First-principles data

compound	space group	method	shear modulus μ [GPa]	modulus of elasticity [GPa]
B9BeH3O16	No. 1	r²SCAN	137	312